DFT results

At the DFT (r2SCAN) level, Na4Al3Ge3O12Cl in P-43n shows a high-frequency dielectric constant of 2.33, an ε_0 − ε_∞ of 2.66, an index of refraction of 1.53, a linear birefringence of 0.000, a R (below E_g) of 0.044 and an electronic polarisability of 27.0 Å³ per formula unit.